Simulation summary

In the lab, SiC (P63mc) shows a band gap of 2.86 eV (8H, indirect, exciton gap). According to WC, 8H-carborundum has a calculated band gap of 1.69 eV.